Simulation summary

- Cl-atom loss on electron ionization of gaseous HfCl3(OSiH3) (products: HfCl2(OSiH3)⁺ + Cl + 2 e⁻): r²SCAN-D4//ωB97X-D3(BJ) (remark: not checked against measurements) 0 K thermochemical limit for the reaction 12.58 eV
- the gas-phase dissociative electron attachment e⁻ + PH2(NHtBu) → PH(NHtBu) + H⁻: PBE0-D3(BJ)//ωB97X-D3(BJ) (remark: not checked against measurements) 0 K thermochemical limit for the reaction 2.45 eV
- gas-phase ion-pair formation e⁻ + GaMe(OH2) → Ga(OH2)⁺ + CH3⁻ + e⁻: PBE0-D3(BJ)//ωB97X-D3(BJ) (remark: not checked against measurements) 0 K thermochemical limit for the reaction 7.84 eV
- gas-phase reaction e + SnH(CF3) → CF3⁺ + SnH + 2e: B2GP-PLYP-D3(BJ)//ωB97X-D3(BJ) (remark: not checked against measurements) 0 K thermochemical limit for the reaction 11.39 eV
- MoO + Br⁻ channel of DEA to gaseous MoOBr: CCSD(T)//ωB97X-D3(BJ) (remark: not checked against measurements; some of this molecule's thresholds have a large triples correction) 0 K thermochemical limit for the reaction 0.86 eV
- gas-phase dissociative ionization e⁻ + HfCl2(OMe)2 → HfCl(OMe)2 + Cl⁺ + 2 e⁻: B2GP-PLYP-D3(BJ)//ωB97X-D3(BJ) (remark: not checked against measurements) 0 K thermochemical limit for the reaction 18.25 eV
- gas-phase dissociative electron attachment e⁻ + Zr(vinyl)(OMe)3 → Zr(vinyl)(OMe)2⁻ (rearranged) + OCH3: PBE0-D3(BJ)//ωB97X-D3(BJ) (remark: not checked against measurements; a ground state's spin is unsure) 0 K thermochemical limit for the reaction 4.62 eV
- gas-phase ion-pair formation e⁻ + La(vinyl)Cl2 → La(vinyl)Cl⁺ + Cl⁻ + e⁻: B2GP-PLYP-D3(BJ)//ωB97X-D3(BJ) (remark: not checked against measurements) 0 K thermochemical limit for the reaction 7.24 eV
- the gas-phase dissociative ionization e⁻ + OiPr → MeCHO + CH3⁺ + 2 e⁻, parent molecule: isopropoxyl radical: ωB97M-V//ωB97X-D3(BJ) (remark: not checked against measurements) 0 K thermochemical limit for the reaction 10.03 eV
- gas-phase DEA reaction TiCl3(NSi2H6) + e⁻ → TiCl2(NSi2H6)⁻ + Cl: B2GP-PLYP-D3(BJ)//ωB97X-D3(BJ) (remark: not checked against measurements) 0 K thermochemical limit for the reaction 2.53 eV
- gas-phase dissociative electron attachment e⁻ + SiH3(nPr) → SiH3 + nPr⁻: PBE0-D3(BJ)//ωB97X-D3(BJ) (remark: not checked against measurements) 0 K thermochemical limit for the reaction 3.63 eV
- gas-phase dissociative electron attachment e⁻ + MoCl3(OtBu) → MoCl3 + OtBu⁻: PBE0-D3(BJ)//ωB97X-D3(BJ) (remark: not checked against measurements) 0 K thermochemical limit for the reaction 1.75 eV